crystal & system & method & remark & Ea,app (from the gas-phase reactant) [eV] \\
\hline
CH₃CH₂I* dissociation to C₂H₅* and I* on the Ru(0001) surface with 1.9 preadsorbed EtCp ligands per nm² & surface cell area 1.59 nm² & r²SCAN+rVV10//rev-vdW-DF2 & the same calculation in rev-vdW-DF2 missed its lab check on clean surfaces' barriers; any barrier to entering the layer is left out; further bonds break past the saddle & -1.19 \\